{"compound": "ScFe2BP", "space_group": "I4mm", "method": "r2SCAN meta-GGA", "average interband contribution to Im(ε) in the 800–2500 nm range": 29}